DFT results

| crystal | space group | case | functional | remark | result |
|---|---|---|---|---|---|
| ScInN2 | Pmc21 | (010) surface, 12.2 Å film | HISS | doubtful: it includes the strain energy of another functional's geometry | γ_surf 1.5 J m⁻² |
| RuMn5Nb6(001) slab | Immm, no. 71 | 6.5 Å thick film | HISS | - | magnetic moment 0.7 μB/atom |